crystal; symmetry; theory; result
Li3CrF6; Pna21; r²SCAN+U shifted to the HSE06 gap; "n(0) 1.46; electronic dielectric constant 2.14; refractive index at 589 nm 1.47; long-wavelength birefringence 0.020; birefringence value (Δn) at λ = 589 nm 0.021; Abbe no. 79"
trigonal Zn2TlCs3Br8; #164; r²SCAN+rVV10 shifted to the HSE06 gap; "n(0) 1.81; electronic dielectric constant 3.26; refractive index at 589 nm 1.86; long-wavelength birefringence 0.060; birefringence value (Δn) at λ = 589 nm 0.066; Abbe no. 23"
trigonal Pu2InK3O9; #164; r²SCAN shifted to the HSE06 gap; "n(0) 2.21; electronic dielectric constant 4.86; refractive index at 589 nm 2.37; long-wavelength birefringence 0.026; birefringence value (Δn) at λ = 589 nm 0.038; absorption threshold for vertical transitions at α = 1 μm⁻¹ 2.69 eV"
monoclinic InMnCaBr5; #15; r²SCAN+U+rVV10 shifted to the HSE06 gap; "n(0) 1.89; electronic dielectric constant 3.59; refractive index at 589 nm 1.95; long-wavelength birefringence 0.047; birefringence value (Δn) at λ = 589 nm 0.053; Abbe no. 21"